Relaxed structures from a DFT study of these cases:
- N on O's site with added H near the interface of amorphous SiO2 on amorphous InGaZnO4
- N on O's site near the interface of amorphous SiO2 on amorphous InGaZnO4

They can include metastable forms and reference structures, such as a clean host or a free molecule. Learned potentials proposed many of the starting structures, and made any amorphous part.

A periodic cell (Ga20In20NO149Si35Zn20, charge +2, net moment 1 μB), relaxed in r2SCAN:
245
Lattice="11 0 0 0 11 0 0 0 26.3236" pbc="T T T"
O 4.695 10.308 0.049
Si 9.289 10.104 0.069
O 7.597 10.017 0.202
O 9.793 0.557 0.411
O 6.716 1.929 0.49
Zn 8.881 2.156 0.5
Zn 0.504 5.78 0.45
O 1.544 7.5 0.504
O 4.664 3.765 0.634
Ga 6.213 0.185 0.689
O 2.167 2.505 0.694
O 2.041 10.403 0.813
In 5.426 5.823 0.943
O 9.608 6.01 0.948
O 6.706 7.458 1.128
O 9.988 9.065 1.135
Ga 0.866 8.778 1.811
Zn 3.013 3.891 1.945
In 8.707 7.539 1.883
O 9.118 3.286 2.048
In 1.856 1.038 2.149
O 1.165 4.81 2.095
O 5.874 10.845 2.455
O 4.379 5.426 2.74
Zn 4.49 9.427 2.659
Ga 10.737 3.747 2.768
O 2.66 8.476 2.823
O 10.905 7.613 3.087
O 0.625 10.271 3.184
O 0.454 2.11 3.266
Zn 7.951 2.472 3.251
O 3.368 10.977 3.366
O 3.162 2.577 3.457
O 8.095 8.487 3.631
Zn 7.268 10.186 3.629
O 6.148 2.85 3.675
Zn 3.679 7.017 3.729
Zn 0.853 6.055 3.776
Ga 5.545 4.558 3.919
O 8.412 0.732 3.965
In 4.91 1.227 4.07
O 7.024 5.619 4.127
Ga 2.159 9.814 4.114
O 10.423 4.796 4.275
O 5.1 8.268 4.259
In 10.499 0.684 4.486
In 9.9 8.392 4.779
O 2.38 6.289 4.942
Zn 6.814 7.448 4.942
Ga 2.383 2.243 5.134
O 6.119 10.804 5.208
In 8.656 5.103 5.322
O 1.409 0.698 5.521
O 8.537 2.923 5.457
O 4.701 4.567 5.552
O 2.582 9.198 5.74
N 9.786 2.397 5.804
O 9.738 10.193 5.802
O 8.636 7.096 5.922
O 3.983 1.69 5.962
Zn 4.928 9.294 5.981
In 7.739 0.868 6.086
O 1.771 3.682 6.126
O 0.173 7.409 6.149
Ga 3.025 5.06 6.269
Ga 1.913 7.686 6.545
Zn 10.948 3.675 6.745
Ga 5.416 3.662 7.017
O 6.21 7.979 6.958
O 6.189 1.991 7.266
O 9.524 4.945 7.323
In 1.995 10.698 7.336
O 3.001 6.508 7.427
Ga 9.982 6.856 7.488
O 4.217 10.155 7.579
Ga 4.591 0.971 7.676
O 6.645 4.909 7.662
Zn 9.898 10.133 7.755
O 7.792 10.72 7.848
O 3.839 4.063 7.912
Ga 7.443 8.846 8.017
O 8.706 2.208 8.285
Zn 5.574 6.532 8.273
O 9.213 8.361 8.309
O 1.631 8.803 8.255
O 0.249 0.224 8.496
O 2.847 1.321 8.485
Ga 8.025 3.954 8.566
Ga 2.516 3.112 8.724
O 0.651 3.409 8.786
O 0.342 6.378 8.769
Ga 7.163 1.166 9.158
Zn 10.361 1.788 9.234
In 2.318 7.064 9.419
O 5.313 0.655 9.465
O 4.458 7.542 9.487
Ga 10.778 4.896 9.619
In 4.83 9.569 9.727
O 6.862 3.015 9.824
O 6.85 8.86 9.757
O 8.943 4.894 9.901
Zn 0.945 9.607 9.997
O 3.353 3.088 10.451
Zn 5.237 3.75 10.586
O 6.127 5.641 10.639
O 3.211 5.736 10.746
O 2.98 10.077 10.732
O 7.825 0.487 10.765
In 3.133 1.083 10.948
O 10.363 10.224 10.879
In 8.424 9.418 11.031
O 9.86 2.31 11.197
O 1.409 8.034 11.168
O 0.467 4.95 11.323
Ga 7.896 5.699 11.259
Ga 4.718 6.633 11.352
Zn 2.316 4.302 11.606
O 8.84 7.215 11.684
In 7.789 2.354 11.755
Ga 10.648 0.737 11.928
O 1.3 1.535 11.912
O 4.798 8.389 12.058
O 5.694 2.472 12.202
Zn 10.391 3.81 12.495
In 0.287 6.84 12.456
O 7.798 4.371 12.555
In 2.759 8.888 12.758
O 3.596 1.116 13.032
O 7.634 9.392 12.98
O 4.615 5.551 13.105
Si 5.121 1.494 13.447
O 5.93 0.089 13.502
O 2.423 4.13 13.522
O 2.269 6.813 13.453
Ga 5.793 9.091 13.532
O 9.927 10.958 13.458
O 10.238 5.455 13.633
Zn 8.537 7.754 13.619
O 10.429 8.306 13.702
O 1.379 10.106 13.739
In 6.13 4.158 13.932
Zn 7.878 0.07 13.979
In 1.9 2.036 13.973
O 8.219 1.99 13.957
O 10.81 2.605 13.956
Si 3.176 5.543 13.954
Si 10.863 9.795 14.172
O 6.617 7.601 14.413
O 4.121 9.167 14.5
O 5.225 2.476 14.695
Si 9.484 2.47 14.897
Si 9.793 5.382 15.189
O 8.683 6.575 15.426
O 9.118 3.941 15.474
O 3.482 5.604 15.53
O 6.436 5.183 15.61
Si 7.025 6.643 15.67
O 10.395 9.925 15.734
O 2.096 1.968 15.946
O 9.806 1.477 16.123
O 0.083 5.607 16.109
Si 4.092 9.652 16.07
O 5.418 10.572 16.207
O 7.915 10.777 16.357
O 2.769 10.47 16.468
Si 9.537 10.962 16.627
Si 2.468 0.947 17.115
O 4.416 3.683 17.074
Si 3.619 5.067 17.057
O 6.689 7.339 17.077
O 4.284 8.432 17.096
Si 6.53 0.152 17.208
O 6.319 1.742 17.402
O 2.113 4.904 17.649
Si 0.601 5.478 17.629
Si 5.291 7.455 17.901
O 3.784 1.359 17.987
Si 4.963 2.469 17.962
O 4.478 6.071 17.999
O 1.25 0.852 18.173
O 0.578 6.976 18.247
O 9.878 10.752 18.174
O 10.584 4.535 18.467
O 6.509 10.451 18.663
Si 10.907 0.686 19.03
O 10.085 2.061 19.242
O 5.761 8.034 19.346
O 5.335 3.019 19.447
O 2.602 8.099 19.561
Si 10.33 3.567 19.737
Si 1.156 7.375 19.692
Si 5.883 9.577 19.875
O 4.351 9.95 20.269
O 3.108 3.987 20.428
O 0.252 0.027 20.452
O 0.167 8.394 20.466
O 9.077 4.089 20.649
O 1.347 6.027 20.555
O 0.635 3.521 20.677
Si 4.686 3.817 20.679
Si 3.334 8.822 20.82
O 5.261 5.326 20.86
Si 1.766 4.571 21.082
O 6.719 9.783 21.234
Si 0.61 9.715 21.309
O 4.043 7.652 21.713
O 2.188 9.586 21.668
Si 5.009 6.399 22.043
O 4.92 3.005 22.061
Si 8.795 3.959 22.235
O 6.47 6.965 22.395
O 7.505 3.046 22.531
O 1.922 4.712 22.684
O 10.843 9.794 22.713
O 8.89 8.043 22.808
Si 6.756 10.37 22.76
O 6.062 0.827 22.878
O 10.141 3.404 22.94
Si 6.087 2.425 23.007
O 8.539 5.408 22.982
O 8.342 10.621 23.051
Si 7.851 6.88 23.18
O 4.376 5.575 23.325
Si 9.427 9.477 23.371
O 6.113 9.372 23.841
Si 2.936 5.041 23.88
Si 10.556 3.442 24.503
O 5.774 2.853 24.554
O 0.721 2.362 24.792
O 2.993 3.671 24.772
O 2.381 6.297 24.77
O 7.582 6.916 24.798
O 9.634 9.423 24.97
O 2.93 0.891 25.109
O 10.891 4.936 25.088
O 2.809 9.064 25.061
O 9.114 3.183 25.252
Si 2.23 2.361 25.393
In 8.707 5.274 25.591
In 6.223 8.44 25.62
Si 2.761 7.562 25.709
Si 3.101 10.454 25.877
Si 5.951 3.228 26.11
O 4.312 7.302 26.227
O 6.883 4.564 26.32

A periodic cell (Ga20In20NO149Si35Zn20, net moment 1 μB), relaxed in r2SCAN:
245
Lattice="11 0 0 0 11 0 0 0 26.3236" pbc="T T T"
O 4.767 10.253 0.036
Si 9.316 10.022 0.125
O 7.624 9.917 0.174
O 9.767 0.495 0.449
O 6.722 1.842 0.411
O 1.537 7.432 0.514
Zn 8.84 2.091 0.601
O 4.644 3.697 0.568
Zn 0.434 5.735 0.589
Ga 6.286 0.105 0.745
O 2.178 2.456 0.703
O 2.119 10.391 0.783
In 5.396 5.746 0.917
O 9.528 5.992 0.986
O 6.599 7.44 1.166
O 9.978 8.978 1.204
In 8.585 7.52 1.904
Ga 0.904 8.635 1.921
Zn 2.993 3.821 1.961
In 1.906 0.947 2.165
O 9.006 3.197 2.165
O 1.042 4.653 2.17
O 6.079 10.734 2.506
O 4.305 5.337 2.669
Zn 4.668 9.314 2.733
Ga 10.664 3.524 2.846
O 2.703 8.392 2.848
O 10.962 7.383 3.089
O 0.744 10.174 3.109
O 0.409 1.912 3.236
O 5.984 2.794 3.214
O 3.534 10.872 3.276
O 3.112 2.502 3.439
Zn 7.84 2.415 3.455
Zn 3.684 6.92 3.679
O 8.124 8.49 3.692
Ga 5.552 4.473 3.808
O 7.02 5.58 3.926
Zn 0.756 5.772 3.876
Zn 7.395 10.248 3.922
In 5.013 1.152 4.04
Ga 2.265 9.811 4.133
O 8.538 0.797 4.242
O 5.108 8.151 4.294
O 10.377 4.393 4.508
In 10.633 0.507 4.593
In 9.931 8.106 4.761
O 2.428 6.026 4.881
Zn 6.81 7.338 4.915
Ga 2.52 2.221 5.166
O 1.81 0.515 5.296
In 8.471 4.87 5.334
O 6.122 10.829 5.307
O 4.76 4.564 5.477
O 7.324 3.117 5.643
O 2.602 8.98 5.732
O 10.643 9.724 5.718
O 4.218 1.884 5.929
O 8.593 6.885 5.871
Zn 5.009 9.287 6.007
O 0.17 6.937 6.082
Ga 1.915 7.361 6.174
O 1.834 3.527 6.328
In 8.016 1.214 6.449
Ga 3.161 4.921 6.373
N 10.237 1.549 6.451
Zn 10.823 3.408 6.65
Ga 5.673 3.492 6.731
O 6.204 7.922 6.948
In 1.892 10.551 7.169
O 9.43 4.734 7.326
O 2.915 6.457 7.411
Ga 9.957 6.607 7.481
O 8.215 10.457 7.515
O 10.86 0.734 7.575
Ga 4.442 0.968 7.646
O 6.091 1.816 7.632
Zn 10.122 9.768 7.613
O 4.179 10.147 7.588
O 6.533 4.92 7.696
O 3.934 3.915 7.913
Ga 7.507 8.82 7.889
O 2.664 1.231 8.237
O 9.184 8.088 8.296
Zn 5.661 6.65 8.397
O 1.145 9.063 8.383
Ga 2.328 3.007 8.489
O 8.418 2.266 8.551
Ga 7.936 4.086 8.605
O 0.49 3.266 8.842
O 0.334 6.22 8.779
Zn 10.145 1.65 9.195
In 2.196 7.098 9.339
Ga 6.73 1.555 9.441
O 4.262 7.692 9.463
O 6.798 9.143 9.582
O 4.99 0.761 9.731
Ga 10.755 4.758 9.688
In 4.734 9.657 9.744
Zn 4.777 4.188 9.795
O 6.553 3.38 9.962
O 8.912 4.935 9.952
Zn 1.017 9.762 10.209
O 3.122 3.068 10.256
O 6.259 6.208 10.414
O 10.442 10.914 10.411
O 3.425 5.628 10.556
In 8.407 9.787 10.746
O 7.656 0.802 10.879
O 2.881 10.204 10.877
In 3.272 1.208 11.096
O 1.391 8.063 11.14
Ga 7.907 5.935 11.202
O 9.803 2.597 11.347
O 0.53 5.028 11.347
Ga 4.725 6.776 11.299
Zn 2.356 4.314 11.526
O 9.035 7.311 11.645
In 7.729 2.782 11.782
Ga 10.709 1.067 11.911
O 1.379 1.769 12.039
O 4.765 8.521 12.052
O 5.708 2.525 12.388
In 0.153 6.926 12.375
Zn 10.575 3.904 12.635
O 7.588 4.729 12.582
O 7.572 9.515 12.665
In 2.739 8.959 12.789
O 4.555 5.767 13.078
O 3.637 1.145 13.194
O 9.943 10.982 13.201
O 2.182 6.917 13.441
Zn 7.924 0.257 13.478
O 2.448 4.231 13.475
Zn 8.516 7.976 13.454
Ga 5.788 9.235 13.501
Si 5.16 1.571 13.614
O 5.971 0.155 13.691
O 10.235 5.529 13.677
O 10.408 8.4 13.711
O 1.369 10.199 13.74
O 8.248 2.108 13.929
In 5.954 4.293 13.904
Si 3.119 5.676 13.92
In 1.963 2.162 14.07
O 10.835 2.65 14.101
Si 10.838 9.906 14.1
O 6.746 7.85 14.388
O 4.117 9.238 14.53
O 5.186 2.588 14.843
Si 9.441 2.567 14.952
Si 9.752 5.479 15.22
O 9.06 4.043 15.501
O 6.346 5.405 15.521
O 3.432 5.665 15.505
O 8.682 6.678 15.497
Si 7.037 6.815 15.631
O 10.325 10.121 15.624
O 2.087 2.128 16.05
O 0.053 5.646 16.148
Si 4.061 9.747 16.089
O 9.669 1.589 16.211
O 5.384 10.642 16.301
O 2.749 10.606 16.46
Si 9.486 0.042 16.647
O 7.895 10.755 16.55
Si 3.61 5.144 17.035
O 6.626 7.509 17.027
O 4.439 3.782 17.094
O 4.18 8.526 17.13
Si 2.489 1.064 17.166
Si 6.513 0.21 17.284
O 6.352 1.815 17.414
O 2.115 4.955 17.652
Si 0.592 5.497 17.651
Si 5.243 7.561 17.876
O 3.826 1.449 18.014
Si 5.004 2.558 17.954
O 4.459 6.162 17.97
O 9.996 10.758 18.142
O 1.315 0.961 18.27
O 0.567 6.989 18.292
O 10.603 4.528 18.5
O 6.42 10.578 18.773
Si 10.946 0.704 19.055
O 10.073 2.049 19.291
O 5.722 8.103 19.334
O 5.397 3.099 19.436
O 2.598 8.102 19.632
Si 1.155 7.366 19.737
Si 10.344 3.559 19.769
Si 5.85 9.618 19.933
O 3.127 3.97 20.413
O 4.328 9.965 20.389
O 0.273 0.006 20.463
O 0.157 8.369 20.52
O 1.353 6.001 20.568
O 0.66 3.487 20.691
Si 4.707 3.836 20.678
O 9.117 4.101 20.702
O 5.242 5.355 20.878
Si 3.32 8.816 20.905
Si 1.789 4.543 21.085
Si 0.592 9.703 21.348
O 6.735 9.752 21.269
O 2.159 9.56 21.746
O 4.043 7.646 21.78
O 4.955 2.991 22.034
Si 5.011 6.391 22.096
Si 8.82 3.933 22.285
O 6.484 6.934 22.43
O 7.536 2.995 22.524
O 1.948 4.678 22.679
O 10.798 9.809 22.727
Si 6.736 10.328 22.802
O 6.06 0.798 22.869
O 8.899 8.001 22.87
Si 6.104 2.396 22.996
O 10.155 3.38 23.004
O 8.532 5.369 23.046
Si 7.847 6.847 23.247
O 8.309 10.564 23.159
O 4.387 5.541 23.356
Si 9.424 9.438 23.443
O 6.051 9.322 23.839
Si 2.932 5.02 23.898
O 5.782 2.845 24.52
Si 10.571 3.381 24.577
O 2.346 6.298 24.719
O 0.75 2.301 24.802
O 2.982 3.65 24.776
O 7.56 6.883 24.853
O 9.717 9.364 25.02
O 3.007 0.873 25.095
O 2.84 9.031 25.062
O 10.9 4.873 25.173
O 9.138 3.103 25.325
Si 2.261 2.317 25.41
In 8.702 5.207 25.63
In 6.154 8.418 25.647
Si 2.739 7.526 25.705
Si 3.165 10.427 25.875
Si 5.95 3.159 26.096
O 4.288 7.222 26.188
O 6.879 4.498 26.32

A periodic cell (Ga20In20NO149Si35Zn20, net moment 1 μB), relaxed in r2SCAN:
245
Lattice="11 0 0 0 11 0 0 0 26.3236" pbc="T T T"
O 4.781 10.307 0.019
Si 9.328 10.087 0.11
O 7.636 9.975 0.181
O 9.774 0.56 0.439
O 6.736 1.902 0.417
O 1.559 7.492 0.513
Zn 8.862 2.162 0.626
O 4.66 3.764 0.572
Zn 0.466 5.792 0.579
Ga 6.292 0.165 0.726
O 2.2 2.523 0.716
O 2.145 10.448 0.803
In 5.414 5.805 0.927
O 9.561 6.038 0.978
O 6.651 7.475 1.151
O 10.008 9.043 1.18
In 8.64 7.57 1.898
Ga 0.926 8.713 1.91
Zn 3.007 3.894 1.984
In 1.926 1.017 2.18
O 9.036 3.28 2.183
O 1.076 4.75 2.191
O 6.039 10.775 2.483
O 4.318 5.417 2.684
Zn 4.613 9.375 2.714
O 2.725 8.463 2.84
Ga 10.695 3.631 2.852
O 10.972 7.472 3.088
O 0.746 10.246 3.123
O 0.423 2.002 3.223
O 5.996 2.849 3.172
O 3.518 10.94 3.34
Zn 7.86 2.506 3.468
O 3.13 2.552 3.452
O 8.163 8.529 3.675
Ga 5.565 4.52 3.793
Zn 3.679 7 3.758
Zn 7.401 10.268 3.83
O 7.035 5.622 3.93
Zn 0.825 5.91 3.914
In 5.046 1.207 4.016
O 8.527 0.818 4.163
Ga 2.246 9.859 4.159
O 5.15 8.226 4.278
O 10.39 4.532 4.505
In 10.622 0.611 4.574
In 9.965 8.17 4.79
O 2.441 6.141 4.947
Zn 6.844 7.394 4.892
Ga 2.574 2.218 5.188
O 6.189 10.882 5.282
O 1.741 0.576 5.386
In 8.426 4.931 5.396
O 4.792 4.58 5.464
O 7.332 3.128 5.58
O 2.647 9.025 5.713
O 10.536 9.859 5.738
O 4.272 1.881 5.92
O 8.608 6.953 5.864
Zn 5.049 9.31 5.99
O 0.21 7.013 6.107
In 7.891 1.163 6.332
N 10.12 1.854 6.286
O 1.906 3.577 6.298
Zn 10.914 3.643 6.339
Ga 3.19 4.997 6.304
Ga 1.907 7.539 6.525
Ga 5.665 3.507 6.748
O 6.223 7.926 6.958
In 2 10.509 7.249
O 9.482 4.773 7.297
O 3.041 6.413 7.454
Ga 10.018 6.628 7.508
O 8.133 10.495 7.536
O 6.151 1.828 7.611
Zn 10.02 9.852 7.618
O 4.255 10.146 7.576
Ga 4.521 0.966 7.681
O 6.622 4.914 7.654
O 4.031 3.918 7.915
Ga 7.52 8.802 7.922
O 2.757 1.276 8.207
O 1.576 8.645 8.189
O 9.236 8.128 8.287
O 0.301 0.036 8.42
Zn 10.344 1.704 8.352
Zn 5.659 6.595 8.375
O 8.483 2.234 8.504
Ga 2.414 3.051 8.458
Ga 7.97 4.034 8.62
O 0.583 3.261 8.784
O 0.38 6.167 8.78
Ga 6.848 1.467 9.415
In 2.29 6.975 9.412
O 4.355 7.631 9.5
O 6.846 9.049 9.635
O 5.052 0.711 9.687
Ga 10.784 4.691 9.666
In 4.771 9.611 9.751
O 6.623 3.302 9.938
Zn 4.849 4.115 9.864
O 8.948 4.929 9.929
Zn 0.928 9.652 9.965
O 3.147 3.045 10.256
O 6.265 6.085 10.431
O 3.469 5.569 10.591
O 2.844 10.127 10.729
O 10.321 10.347 10.822
O 7.673 0.691 10.877
In 8.374 9.625 10.911
In 3.149 1.132 10.969
O 1.384 8.017 11.094
Ga 7.92 5.856 11.222
O 0.533 4.987 11.334
Ga 4.77 6.736 11.326
O 9.765 2.536 11.411
Zn 2.358 4.27 11.534
O 8.958 7.311 11.664
Ga 10.575 0.913 11.801
In 7.733 2.67 11.813
O 1.273 1.614 11.951
O 4.757 8.509 12.041
O 5.705 2.518 12.357
In 0.14 6.917 12.352
Zn 10.563 3.849 12.614
O 7.61 4.654 12.591
In 2.692 8.945 12.724
O 7.576 9.477 12.834
O 3.599 1.112 13.053
O 4.566 5.727 13.081
O 9.922 0.069 13.379
O 2.186 6.876 13.394
Si 5.101 1.541 13.539
O 2.449 4.176 13.465
Ga 5.753 9.204 13.527
O 10.23 5.513 13.647
Zn 8.509 7.898 13.557
O 5.925 0.138 13.652
Zn 7.905 0.221 13.689
O 10.405 8.407 13.686
O 1.366 10.185 13.748
In 5.953 4.224 13.899
Si 3.112 5.631 13.898
In 1.892 2.033 13.981
O 8.208 2.111 14.005
O 10.848 2.695 14.141
Si 10.829 9.907 14.126
O 6.63 7.753 14.395
O 4.071 9.222 14.506
O 5.088 2.536 14.787
Si 9.454 2.559 14.971
Si 9.75 5.464 15.189
O 8.646 6.661 15.408
O 9.076 4.039 15.53
O 6.353 5.3 15.542
O 3.417 5.654 15.489
Si 6.99 6.736 15.621
O 10.359 10.051 15.687
O 2.103 2.032 15.961
O 0.028 5.694 16.136
Si 4.046 9.7 16.074
O 9.706 1.564 16.215
O 5.374 10.599 16.271
O 2.734 10.529 16.495
O 7.891 10.766 16.47
Si 9.494 0.02 16.645
Si 3.587 5.123 17.015
O 6.641 7.415 17.043
Si 2.466 1.016 17.128
O 4.396 3.75 17.069
O 4.207 8.468 17.094
Si 6.505 0.191 17.237
O 6.313 1.791 17.386
O 2.087 4.951 17.63
Si 0.574 5.517 17.634
Si 4.964 2.531 17.933
Si 5.249 7.51 17.873
O 3.787 1.422 17.998
O 4.444 6.121 17.971
O 1.264 0.951 18.209
O 9.926 10.768 18.173
O 0.564 7.006 18.281
O 10.586 4.554 18.493
O 6.455 10.544 18.724
Si 10.919 0.718 19.041
O 10.071 2.075 19.291
O 5.725 8.086 19.322
O 5.361 3.084 19.413
O 2.601 8.118 19.601
Si 1.156 7.389 19.719
Si 10.342 3.585 19.764
Si 5.863 9.613 19.896
O 4.34 9.976 20.334
O 3.128 4.004 20.425
O 0.281 0.036 20.452
O 0.165 8.401 20.501
O 1.353 6.034 20.566
O 0.66 3.522 20.687
Si 4.711 3.848 20.661
O 9.119 4.125 20.706
O 5.268 5.362 20.856
Si 3.333 8.834 20.865
Si 1.786 4.578 21.087
O 6.729 9.774 21.244
Si 0.609 9.731 21.329
O 4.059 7.666 21.742
O 2.18 9.585 21.714
O 4.97 3.014 22.023
Si 5.027 6.411 22.063
Si 8.831 3.965 22.29
O 6.498 6.957 22.408
O 7.547 3.029 22.541
O 1.942 4.722 22.684
O 10.828 9.829 22.718
Si 6.753 10.36 22.773
O 6.073 0.827 22.867
O 8.912 8.037 22.855
Si 6.112 2.426 22.997
O 10.166 3.417 23.014
O 8.547 5.405 23.046
O 8.332 10.604 23.099
Si 7.859 6.884 23.23
O 4.394 5.573 23.329
Si 9.439 9.479 23.416
O 6.093 9.352 23.828
Si 2.941 5.068 23.889
O 5.783 2.877 24.523
Si 10.587 3.433 24.584
O 2.376 6.352 24.719
O 0.763 2.353 24.82
O 2.995 3.705 24.778
O 7.576 6.929 24.837
O 9.708 9.429 25
O 3.015 0.931 25.108
O 2.846 9.09 25.066
O 10.923 4.928 25.17
O 9.157 3.163 25.342
Si 2.276 2.378 25.422
In 8.717 5.264 25.623
In 6.188 8.463 25.641
Si 2.762 7.582 25.705
Si 3.177 10.483 25.878
Si 5.961 3.216 26.094
O 4.313 7.288 26.193
O 6.891 4.555 26.308

A periodic cell (Ga20In20NO149Si35Zn20, charge +1), relaxed in r2SCAN:
245
Lattice="11 0 0 0 11 0 0 0 26.3236" pbc="T T T"
O 4.753 10.281 0.039
O 6.92 4.52 0.1
Si 9.342 10.066 0.092
O 7.65 9.956 0.171
O 6.723 1.883 0.442
Zn 8.918 2.119 0.409
O 9.815 0.525 0.455
O 4.636 3.776 0.552
Zn 0.458 5.716 0.597
O 1.565 7.454 0.552
Ga 6.291 0.127 0.711
O 2.177 2.497 0.684
O 2.129 10.396 0.83
O 9.569 6.104 0.908
In 5.397 5.795 0.957
O 6.597 7.495 1.142
O 10.02 9.051 1.187
O 9.268 3.374 1.829
In 8.596 7.587 1.805
Ga 0.928 8.733 1.89
Zn 2.988 3.905 1.957
In 2.025 1.014 2.155
O 1.094 4.706 2.207
O 6.041 10.759 2.481
O 4.288 5.462 2.718
Zn 4.594 9.396 2.705
O 2.747 8.5 2.867
Zn 7.829 3.026 2.964
Ga 10.691 3.538 2.995
O 6.008 3.005 3.114
O 10.984 7.542 3.095
O 0.748 10.25 3.179
O 0.737 2.059 3.422
O 3.288 2.573 3.409
O 3.546 10.97 3.402
O 8.087 8.504 3.583
Zn 0.833 5.946 3.795
Zn 3.627 7.003 3.777
Ga 5.513 4.595 3.891
O 7.028 5.649 3.879
Zn 7.308 10.144 3.887
In 5.096 1.336 3.982
O 9.242 2.348 4.164
Ga 2.28 9.874 4.195
O 5.125 8.275 4.364
O 10.408 4.72 4.467
In 10.704 0.61 4.582
In 9.878 8.231 4.72
Zn 6.815 7.384 4.908
O 2.326 6.236 4.995
O 6.645 0.39 5.056
Ga 2.479 2.186 5.065
In 8.455 4.928 5.356
O 1.676 0.497 5.453
O 4.667 4.693 5.515
O 9.648 10.107 5.53
N 9.683 2.146 5.649
O 7.073 3.419 5.726
O 8.554 6.971 5.835
O 2.608 9.029 5.78
O 4.141 1.764 5.867
O 1.78 3.539 6.16
O 0.077 7.374 6.189
Zn 4.687 8.954 6.168
Ga 3.013 4.98 6.305
In 7.82 1.481 6.411
Zn 10.802 3.643 6.365
Ga 1.813 7.564 6.568
Ga 5.577 3.711 6.865
O 6.18 7.958 7.018
O 9.439 4.896 7.341
In 1.927 10.589 7.38
O 2.85 6.385 7.492
Ga 9.864 6.806 7.492
Zn 9.731 10.171 7.53
Ga 4.483 0.986 7.617
O 6.024 1.972 7.648
O 4.251 10.16 7.588
O 3.89 3.953 7.901
O 6.503 5.001 7.912
O 7.746 10.813 7.854
Ga 7.356 8.993 7.979
O 0.084 0.283 8.204
O 9.114 8.386 8.191
O 2.756 1.272 8.317
O 1.595 8.751 8.303
O 8.551 2.307 8.399
Ga 2.392 3.042 8.555
Zn 5.754 6.679 8.577
O 0.559 3.36 8.725
Ga 7.932 4.056 8.668
O 0.247 6.39 8.8
Zn 10.281 1.779 9.136
Ga 6.899 1.283 9.291
In 2.293 6.957 9.455
O 4.334 7.618 9.53
Ga 10.762 4.835 9.571
O 5.076 0.648 9.707
O 6.797 8.916 9.74
In 4.745 9.587 9.828
O 6.672 3.175 9.945
Zn 4.922 4.071 9.917
O 8.948 4.881 9.989
Zn 0.95 9.528 10.046
O 3.196 3.028 10.303
O 3.479 5.547 10.623
O 6.266 6.024 10.576
O 7.735 0.595 10.801
O 2.842 10.099 10.804
O 10.371 10.315 10.769
In 8.408 9.53 10.928
In 3.245 1.102 11.004
O 9.845 2.334 11.198
O 1.43 7.944 11.165
O 0.548 4.946 11.262
Ga 7.945 5.791 11.309
Ga 4.76 6.676 11.429
Zn 2.375 4.252 11.562
O 8.99 7.26 11.687
In 7.746 2.526 11.751
Ga 10.679 0.783 11.893
O 1.334 1.569 11.953
O 4.763 8.453 12.089
O 5.723 2.427 12.37
In 0.194 6.828 12.4
Zn 10.568 3.747 12.464
O 7.695 4.497 12.598
In 2.724 8.9 12.793
O 7.61 9.407 12.858
O 3.624 1.04 13.101
O 4.6 5.639 13.126
O 2.228 6.811 13.43
O 9.94 10.943 13.393
O 2.462 4.125 13.49
Si 5.132 1.462 13.57
O 10.262 5.391 13.601
Zn 8.545 7.838 13.591
Ga 5.779 9.129 13.565
O 5.95 0.056 13.667
O 10.452 8.307 13.728
Zn 7.921 0.118 13.773
O 1.378 10.13 13.783
O 8.247 2.019 13.933
In 6.023 4.124 13.911
Si 3.147 5.566 13.945
In 1.935 2.01 13.999
O 10.845 2.594 13.996
Si 10.857 9.806 14.176
O 6.656 7.676 14.415
O 4.097 9.158 14.547
O 5.143 2.458 14.815
Si 9.491 2.478 14.899
Si 9.793 5.372 15.152
O 8.681 6.564 15.376
O 9.125 3.943 15.488
O 6.394 5.213 15.548
O 3.449 5.607 15.527
Si 7.026 6.649 15.634
O 10.357 9.947 15.72
O 2.088 1.972 15.978
O 9.776 1.483 16.133
O 0.077 5.624 16.083
Si 4.073 9.652 16.111
O 5.385 10.579 16.279
O 7.899 10.761 16.43
O 2.75 10.47 16.52
Si 9.508 10.97 16.639
Si 2.47 0.959 17.148
O 4.404 3.699 17.091
Si 3.611 5.081 17.056
O 6.691 7.326 17.058
O 4.275 8.426 17.127
Si 6.523 0.161 17.244
O 6.325 1.755 17.419
Si 0.589 5.489 17.603
O 2.103 4.923 17.651
Si 5.306 7.452 17.901
O 3.791 1.374 18.011
Si 4.968 2.484 17.964
O 4.481 6.074 18.002
O 1.264 0.888 18.222
O 0.564 6.984 18.232
O 9.906 10.751 18.174
O 10.575 4.538 18.438
O 6.503 10.483 18.713
Si 10.905 0.699 19.042
O 10.065 2.066 19.248
O 5.788 8.036 19.343
O 5.354 3.039 19.445
O 2.598 8.097 19.558
Si 10.336 3.578 19.716
Si 1.15 7.375 19.675
Si 5.892 9.574 19.897
O 4.356 9.934 20.291
O 3.133 4.002 20.445
O 0.16 8.395 20.448
O 0.235 0.034 20.467
O 1.341 6.026 20.535
O 0.662 3.514 20.627
O 9.109 4.126 20.646
Si 4.712 3.826 20.683
Si 3.327 8.812 20.823
O 5.287 5.335 20.865
Si 1.771 4.573 21.067
Si 0.599 9.71 21.302
O 6.731 9.778 21.256
O 4.035 7.64 21.711
O 2.177 9.578 21.663
O 4.967 3.004 22.054
Si 5.006 6.393 22.055
Si 8.831 3.963 22.231
O 6.461 6.961 22.43
O 7.562 3.009 22.492
O 1.896 4.718 22.67
O 10.831 9.77 22.703
Si 6.758 10.359 22.785
O 6.089 0.829 22.905
O 10.203 3.446 22.918
O 8.887 8.013 22.865
Si 6.136 2.43 23.002
O 8.527 5.389 23.002
O 8.339 10.583 23.118
Si 7.836 6.855 23.225
O 4.353 5.561 23.316
Si 9.442 9.446 23.409
O 6.073 9.361 23.835
Si 2.909 5.034 23.873
O 5.842 2.913 24.533
Si 10.574 3.419 24.496
O 2.973 3.648 24.735
O 2.342 6.292 24.747
O 0.723 2.316 24.782
O 7.55 6.873 24.836
O 9.729 9.402 24.994
O 2.964 0.875 25.108
O 2.816 9.043 25.078
O 9.087 3.136 25.151
O 10.899 4.872 25.176
Si 2.236 2.337 25.387
In 8.714 5.217 25.62
In 6.156 8.42 25.608
Si 2.741 7.53 25.716
Si 3.151 10.435 25.878
Si 5.961 3.215 26.114
O 4.299 7.247 26.179
